DFT results

| compound | symmetry | system | functional | remark | result |
|---|---|---|---|---|---|
| a-InGaZnO4 | - | O atom (bonded to 2 Ga and 1 Zn; 3.81 Å from the defect) at interstitial H (charge -1; as a hydroxyl; nearest metals Ga at 2.4 Å, Ga at 2.6 Å, Zn at 2.9 Å, In at 2.9 Å and Zn at 3.0 Å) | DFT-r2SCAN | not checked against measurements; a learned potential made the glass; it may ionize in a larger cell; metals trap two of the electrons, and in HSE06 such forms are almost never as stable as charge +1; includes a lasting rearrangement of the glass; without the cell's charged background, about 0.2 eV higher per unit of positive charge; with the core hole its sign may differ | initial-state O 1s binding-energy shift (relative to its element's mean in the defect-free film) -0.30 eV; initial-state O 1s binding-energy shift (relative to the same atom without the defect) 0.01 eV |
| HCl-dosed m-HfO2(-111), initially clean, at an uptake of 5.3 HCl nm⁻² | - | removal of one surface atom as H2O(g), A = 1.31 nm² per surface cell | RPBE//r2SCAN+rVV10 | not checked against measurements; a rebuilt layer, which a real surface needn't reach; an upper bound | removal energy (at the easiest site found, with any ligands taken from the surface) 0.53 eV |
| α-quartz SiO2 | P3_221 | gold diffusing interstitially, path: the lowest for long-range travel along one line, charge +1 | DFT-HSE06 | a rival form or path lies close; not checked against measurements | lowest principal value of the saddle's elastic dipole less the ground state's orientation average (positive if it expands the crystal) -2.4 eV; middle principal value of the saddle's elastic dipole less the ground state's orientation average (positive if it expands the crystal) 0.8 eV; highest principal value of the saddle's elastic dipole less the ground state's orientation average (positive if it expands the crystal) 4.5 eV |
| hcp-Ru STGB (11-21)[1-100] with S solute | - | most open Ru substitutional site, solute coverage 1/0.84 nm⁻² | DFT-r2SCAN | this method missed its lab check | segregation energy from a substitutional site in bulk Ru (negative if bound) -1.40 eV |